First-principles data

ScTi2Co9 (R-3m, No. 166) / DFT-r2SCAN / total magnetic moment per atom: 0.93 μB per atom
NiCu3Au2 (Cmmm, No. 65) / DFT-r2SCAN / formation energy per atom: 0.01 eV/atom
Ti5FeIr4 (P4/mmm, No. 123) / DFT-r2SCAN / formation energy per atom: -0.80 eV/atom
SrMnPu2N4 (Cmcm) / DFT-r2SCAN / magnitude of the Mn quadrupole coupling constant: 25.0 MHz / maximum manganese nuclear quadrupole resonance (NQR) frequency: 6.75 MHz
SrAgPuS3 (Cmcm) / DFT-r2SCAN / mean energy of the filled sulfur 3p states measured from the valence band edge: -3.11 eV
CdIn4P4Se (R3m, No. 160) / r2SCAN+rVV10 / B/G ratio: 2.31 / longitudinal sound velocity vL: 4.62 km/s / transverse elastic wave velocity vt: 2.42 km/s / average speed of sound: 2.71 km/s / Debye temperature θD: 272 K / amorphous limit of the lattice thermal conductivity: 0.60 W/m-K
MgAg3In (P2_1/c, No. 14) / DFT-r2SCAN / zz component of the Mg electric-field-gradient tensor in its principal axis system: -0.60 ×10²¹ V/m² / asymmetry parameter of the electric field gradient at Mg: 0.45 / magnitude of the Mg quadrupole coupling constant: 2.91 MHz / maximum magnesium nuclear quadrupole resonance (NQR) frequency: 0.841 MHz / zz component of the In electric-field-gradient tensor in its principal axis system: 5.82 ×10²¹ V/m² / asymmetry parameter of the electric field gradient at In: 0.87
D03 TbMg3 / DFT-r2SCAN / mean Bader atomic volume of terbium: 27.8 Å³ / mean Bader atomic volume of magnesium: 23.2 Å³